(010)-oriented monoclinic GaCdAgTe₃ surface (space group No. 8), 4.4 Å slab by PBEsol -> VBM depth below vacuum 5.1 eV
VCoSi (space group P-62m), neutral V-on-Co antisite, 27-atom cell, from the pure elements by mBEEF (remark: doubtful: it includes the strain energy of another functional's geometry) -> formation energy E_f 0.5 eV
tetragonal Au₂Nb₃ (space group No. 139) by BEEF-vdW -> electronic density of states near the Fermi level (within about 0.4 eV) 0.656 states/eV per atom
monoclinic AuCa₂Sr₂ (space group No. 12), V_Au⁰, simulation box of 30 atoms by HSE06 -> electronic density of states near the Fermi level (within about 0.4 eV) 0.853 states/eV per atom